| compound | space group | method | magnetic transition temperature (MFA) [K] | Curie–Weiss temperature [K] | magnon bandwidth [meV] |
|---|---|---|---|---|---|
| HfTi₂Te₄ | #12 | r²SCAN | 167 | 167 | 162 |